First-principles data

Calculations on the reaction O-H* + Si3H8 → O-SiH2(SiH3)* + SiH4 on methylated amorphous SiO2 (a model of SiOCH), with 2.8 Si-CH3 and 1.4 OH per nm² (1.45 nm² cell) with ωB97M-V//r2SCAN+rVV10 (remark: not checked against measurements; one patch of a glass that a learned potential made; the slab may have a lower form) yield a reaction energy (from the separated reactants to the adsorbed products) of -1.39 eV, a reaction energy (from the separated reactants to the separated products) of -1.22 eV and a desorption energy of the gaseous product of 0.17 eV.